First-principles data

Crystal	System	Functional	Remark	Result
structurally distorted (100)-oriented cubic TaN with a bare surface	surface Ta atom (bonded to 5 N, and to Cl of the adsorbate; 0.7 Å below the adsorbate-free surface's top heavy atom; one of 2 alike) beside intact adsorbed MoOCl4, θ = 0.65 nm⁻²	PBEsol ΔSCF on r2SCAN+rVV10 geometries	its lab check passed, but had no case like this; the thin slab distorts; the surface is metastable, as it has a lower form; partly dissociated, with a bond stretched by over 18%; the slab is probably too thin, so it may be 0.4 eV off; its calibration, in a metal, may not carry over; at best metastable, as a reacted form is lower	E_B(Ta 4f7/2) (E_F = 0, calibrated to one experimental line) 23.90 eV
Ta(110) (clean surface)	surface Ta atom (bonded to 10 Ta, and to O of the adsorbate; level with the adsorbate-free surface's top heavy atom; one of 2 alike) beside reacted iPrOH (split into C3H7O (on Ta) and H (on Ta)), θ = 0.81 nm⁻²	RPBE ΔSCF on r2SCAN+rVV10 geometries	other products may be lower	E_B(Ta 4f7/2) (E_F = 0, calibrated to one experimental line) 22.02 eV; XPS chemical shift of Ta 4f7/2 from the substrate component 0.45 eV
clean monoclinic HfO2(-111) surface	Ta atom (bonded to 5 N, and to O of the surface) of intact adsorbed Ta(NMe2)5, θ = 0.76 nm⁻²	PBEsol ΔSCF on r2SCAN+rVV10 geometries	its lab check passed, but had no case like this; partly dissociated, with a bond stretched by over 18%; its calibration, in a metal, may not carry over; less sure for a transition metal in a compound	Ta 4f7/2 core ionization energy (relative to the vacuum level of the surface with no adsorbate, calibrated using one experimental peak) 29.86 eV